Calculated properties

- Sn2ScTaO6 in P4/mmm: SevenNet-l3i5 (machine-learned potential) atomic volume 13.6 Å3/atom